We ran transition-state theory on r²SCAN+rVV10 on the reaction Hf(NMe2)4 → C8H23HfN4* + H* (by C-H scission; Hf(NMe2)4 = tetrakis(dimethylamido)hafnium) at a full inhibitor layer of 1,2-ethanedithiol (bound by ethanedithiol → C2H5S2* + ½ H2; 3.2 per nm²), less one molecule per cell, on bare ruthenium(0001) (1.57 nm² cell, gas at 10 Pa) (remark: not checked against measurements; with estimated vibrations) and found that its log10 of the forward prefactor in s⁻¹ at 250 °C, with the adsorbed state as the initial state is 8.6 and its log10(k/s⁻¹) from the adsorbed state at 250 °C is 2.4.

We ran transition-state theory on r²SCAN+rVV10 on the reaction O-H* + HfCp(NMe2)3 → O-Hf(C5H5)(NMe2)2* + HNMe2 (HfCp(NMe2)3 = (cyclopentadienyl)tris(dimethylamido)hafnium) at a full inhibitor layer of (dimethylamino)dimethyl(octyl)silane (bound by SiMe2(nOct)(NMe2) + H* → SiC10H23* + C2H7N; 2.8 per nm²) on a-SiO$_{2}$ with an OH site density of 4.1 sites/nm² (1.45 nm² cell, gas at 10 Pa) (remark: not checked against measurements; from a constrained structure, not a true saddle; one patch of a glass that a learned potential made; the slab has a lower form; with estimated vibrations) and found that its log10 of the forward prefactor in s⁻¹ at 250 °C, with the adsorbed state as the initial state is 10.2 and its log10(k/s⁻¹) from the adsorbed state at 250 °C is -36.5.

We ran transition-state theory on r²SCAN+rVV10 on the reaction acetone → C3H5O* + H* (as an enolate) on a-HfO$_{2}$ with an OH site density of 6.7 sites/nm² (1.19 nm² cell, gas at 10 Pa) (remark: this method missed its lab check on sticking probabilities; one patch of a glass that a learned potential made; with estimated vibrations) and found that its log10 of the forward prefactor in s⁻¹ at 250 °C, with the adsorbed state as the initial state is 11.2 and its log10(k/s⁻¹) from the adsorbed state at 250 °C is 4.7.

When the reaction Ru(tmm)(CO)3 → Ru(tmm)(CO)2* + CO* (Ru(tmm)(CO)3 = tricarbonyl(trimethylenemethane)ruthenium) on Mo(110) with a (2×1) overlayer of 0.5 ML O in threefold hollow sites (1.12 nm² cell, gas at 10 Pa) is calculated with transition-state theory on r²SCAN+rVV10 (remark: this method missed its lab check on sticking probabilities; a lower, reacted state exists), the log10 of the forward prefactor in s⁻¹ at 250 °C, with the adsorbed state as the initial state is 13.8 and the log10(k/s⁻¹) from the adsorbed state at 250 °C is 8.1.

When the reaction [C4H10O3Si]* + Ru(tmm)(CO)3 → [C4H10O3Si]Ru(tmm)(CO)2* + CO (Ru(tmm)(CO)3 = tricarbonyl(trimethylenemethane)ruthenium) at a full inhibitor layer of butyltrihydroxysilane (bound by Si(nBu)(OH)3 → SiC4H11O3* + ½ H2; 5.4 per nm²), less one molecule per cell, on bare copper(111) (1.48 nm² cell, gas at 10 Pa) is calculated with transition-state theory on r²SCAN+rVV10 (remark: not checked against measurements; a lower path may exist; from a constrained structure, not a true saddle; the reference layer relaxed to a lower form; with estimated vibrations), the log10 of the forward prefactor in s⁻¹ at 250 °C, with the adsorbed state as the initial state is 12.6 and the log10(k/s⁻¹) from the adsorbed state at 250 °C is -27.3.

When the reaction Mo(NMe2)4 → Mo(NMe2)3* + NMe2* (Mo(NMe2)4 = tetrakis(dimethylamido)molybdenum) at a full inhibitor layer of butanethiol (bound by BuSH → C4H9S* + ½ H2; 6.1 per nm²) on bare tungsten(110) (1.48 nm² cell, gas at 10 Pa) is calculated with transition-state theory on r²SCAN+rVV10 (remark: not checked against measurements; a surface atom is drawn up, over an unknown barrier; from a constrained structure, not a true saddle; with estimated vibrations), the log10 of the forward prefactor in s⁻¹ at 250 °C, with the adsorbed state as the initial state is 8.6 and the log10(k/s⁻¹) from the adsorbed state at 250 °C is -76.1.

When the reaction [C3H4F3S]* + Ru(tmm)(CO)3 → [C3H4F3S]Ru(tmm)(CO)2* + CO (Ru(tmm)(CO)3 = tricarbonyl(trimethylenemethane)ruthenium) at a full inhibitor layer of CF3C2H4SH (bound by CF3C2H4SH → C3H4SF3* + ½ H2; 5.6 per nm²), less one molecule per cell, on bare TiN(100) (1.78 nm² cell, gas at 10 Pa) is calculated with transition-state theory on r²SCAN+rVV10 (remark: not checked against measurements; from a constrained structure, not a true saddle; its electronic state is in doubt; with estimated vibrations), the log10 of the forward prefactor in s⁻¹ at 250 °C, with the adsorbed state as the initial state is 11.3 and the log10(k/s⁻¹) from the adsorbed state at 250 °C is -32.5.